First-principles data

Calculations on In substituting for Al in La3Al2O7 (I4/mmm) (1 in 8) with DFT (r2SCAN) yield a substitution energy of 5.24 eV.